Calculated properties

DFT-r2SCAN gives MnGaGe (P4/nmm) a compression modulus of 76 GPa.
DFT-r2SCAN gives NiIr₄ (Immm) a compression modulus of 341 GPa.
DFT-PBE gives CePt₃Al₂ (P6/mmm) a compression modulus of 146 GPa.
r2SCAN+rVV10 predicts that YCuS₂ (Pnma) has a compression modulus of 80 GPa.
DFT-r2SCAN predicts that Ti₂CO (Fd3̄m) has a compression modulus of 241 GPa.
DFT-r2SCAN predicts that HfVF₆ (R3̄) has a compression modulus of 7 GPa.
DFT-r2SCAN predicts that Y₂CoRu₃Si₄ (P4̄m2) has a compression modulus of 157 GPa.
DFT-PBE predicts that EuBe3O4 (P-62c) has a compression modulus of 138 GPa.
DFT-r2SCAN gives Li₂C₂O₄ (P2₁/c) a compression modulus of 52 GPa.
DFT-PBE gives LuTi₂B₂O (Cmmm) a compression modulus of 188 GPa.
DFT-PBE predicts that GdNbN₂ (P6₃/mmc) has a compression modulus of 225 GPa.
DFT-r2SCAN predicts that LiCuBe₅ (P6̄m2) has a compression modulus of 106 GPa.
DFT-r2SCAN predicts that ScTaBe2B2 (P63/mmc) has a compression modulus of 179 GPa.
DFT-r2SCAN predicts that ZrIrB (P-62m) has a compression modulus of 253 GPa.
DFT-PBE predicts that TaBeB (Pnma) has a compression modulus of 231 GPa.
r2SCAN+rVV10 gives Ra₄Ba₄PbGe₃ (Pm) a compression modulus of 24 GPa.